DFT results

Heusler NbCo2Al (No. 225), magnesium substitutional on cobalt (Mg_Co), 25% Mg doping by r2SCAN => mean density of states in a window of roughly ±0.4 eV centred on E_F 0.322 states/eV per atom, spin polarization near E_F 67.37 %, cell spin magnetic moment 2.995 Bohr magnetons, maximum spin magnetic moment on a single atom 1.449 Bohr magnetons
GeSi4C4Sn (No. 8), neutral carbon vacancy (V_C) (4-fold site), 30-atom cell, μ_i = μ_i(pure element) by r2SCAN+D3(BJ) => formation enthalpy 3.9 eV
intermetallic Zr5AlSn2 (No. 15), neutral antisite zirconium on the tin sublattice (Zr_Sn), simulation box of 32 atoms by HISS => mean density of states in a window of roughly ±0.4 eV centred on E_F 0.660 states/eV per atom
GdPd2In (Fm-3m) by PBEsol+DMFT => largest local d moment surviving at long times in the paramagnet 0.019 Bohr magnetons, max. d-shell μ_inst 0.730 Bohr magnetons, ratio of the quasiparticle effective mass to the band mass 1.011
C15 LaRh2 (No. 227) by HSE06 => mean density of states in a window of roughly ±0.4 eV centred on E_F 0.440 states/eV per atom
scheelite-type LuVO4 (101), 4.5 Å thick film by AM05 => E_vac − E_CBM 3.3 eV
intermetallic TaCuAl6 (No. 123), zinc substitutional on copper (Zn_Cu), on 1 of 4 sublattice sites by r2SCAN => unit-cell parameter a 3.889 angstrom, length of lattice vector c 8.125 angstrom, average bond length at the dopant site (12 nearest neighbors) 2.786 angstrom, change in cell volume per atom 0.938 %
hafnium niobium vanadium carbide Hf2Nb2VC5 (No. 166), molybdenum substitutional on niobium (Mo_Nb), on 1 of 8 sublattice sites by PBEsol (remark: doubtful: the cells may differ in a second way, such as a distortion that only some of them made, so their differences needn't come from the stated change) => mean density of states in a window of roughly ±0.4 eV centred on E_F 0.308 states/eV per atom